{"formula": "monoclinic AgGaBr4", "sg": "C2/m, no. 12", "case": "two-dimensional structure, 1L", "xc": "PET-OMat-S+D3(BJ) (machine-learned potential)", "cleaving energy [J/m2]": 0.23}
{"formula": "(110) TiN surface", "case": "9.0 Å thick layer", "xc": "PET-OMat-S (machine-learned potential)", "surface energy σ [J/m2]": 2.65}